Simulation summary

| compound | system | functional | remark | E_act [eV] | backward barrier from the adsorbed products [eV] |
|---|---|---|---|---|---|
| a-SiO2 with 4.1 OH/nm² | reaction O-H* + O-TiI3* → (O)2TiI2* + HI (later ligand exchange; following O-H* + TiI4 → O-TiI3* + HI; the grafted Ti is bonded to one O and one OH of the surface), 1.45 nm² cell | rev-vdW-DF2//r2SCAN+rVV10 | r2SCAN+rVV10 missed its lab check on barriers; one patch of a glass that a learned potential made | 0.45 | 0.38 |